Simulation summary

Calculations on an O vacancy in amorphous InGaZnO4 of low density (5.53 g/cm³) (168-atom sample no. 5) with r2SCAN + transition-state theory (remark: a learned potential made the glass; not checked against measurements; corrected for the glass's own relaxation) yield a lg(D / cm² s⁻¹) at 100 °C for q = +2 of -20.1, a lg(D / cm² s⁻¹) at 200 °C for q = +2 of -16.2, a lg(D / cm² s⁻¹) at 300 °C for q = +2 of -13.6 and a lg(D / cm² s⁻¹) at 400 °C for q = +2 of -11.8.